Crystal & Space group & Functional & Remark & Bulk modulus [GPa] \\
\hline
Pt$_{4}$Cu$_{5}$ & I4/mmm & MACE-MPA-0 (machine-learned potential) & - & 175 \\
K2Li3Br5 & C2/m & MACE-MPA-0 (machine-learned potential) & - & 15 \\
Ba3SrSeTe3 & Amm2 & PET-OMAD-S (machine-learned potential) & - & 34 \\
Rb$_{2}$AgBr$_{3}$Cl & Amm2 & BEEF-vdW & - & 10 \\
MgGa$_{2}$Te$_{4}$ & I$\bar{4}$2m & MACE-MPA-0 (machine-learned potential) & - & 30 \\
CaLaO$_{4}$ & Cm & MACE-MPA-0 (machine-learned potential) & - & 73 \\
Cu$_{2}$ZnSiS$_{2}$Te$_{2}$ & Fmm2 & SevenNet-0 (machine-learned potential) & - & 57 \\
Co$_{3}$Al$_{4}$ & R3m & MEAM (force field) & doubtful: it relaxed to a cell whose proportions differ from the given one's by over 8% & 129 \\